Task: estimate the r2SCAN meta-GGA result for orthorhombic Mg₂Co₅B₄ (Fmmm, orthorhombic).
Answer: shear modulus 102 GPa and Young's modulus 258 GPa

Task: estimate the r2SCAN meta-GGA result for monoclinic Ca₂Mn₂C₃ (C2/m, monoclinic).
Answer: shear modulus 51 GPa and Young's modulus 130 GPa

Q: What does r²SCAN+U give for tetragonal MgNi₂O₄ (I4₁/amd, tetragonal)?
A: The shear modulus is 64 GPa and the Young's modulus is 171 GPa.

Q: What does r2SCAN meta-GGA give for tetragonal MnFeAl (P4/nmm, tetragonal)?
A: The shear modulus is 57 GPa and the Young's modulus is 144 GPa.

Task: estimate the r2SCAN meta-GGA result for cubic Laves phase HfCo₂.
Answer: shear modulus 90 GPa and Young's modulus 232 GPa

Task: estimate the r²SCAN+rVV10 result for trigonal LiMgAlF₆ (P321, trigonal).
Answer: shear modulus 52 GPa and Young's modulus 130 GPa

Q: What does r2SCAN meta-GGA give for rhombohedral lithium metaarsenate (R3c, rhombohedral)?
A: The shear modulus is 145 GPa and the Young's modulus is 342 GPa.

Task: estimate the r2SCAN meta-GGA result for tetragonal Ag₂BeSiTe₄ (I-4, tetragonal).
Answer: shear modulus 20 GPa and Young's modulus 53 GPa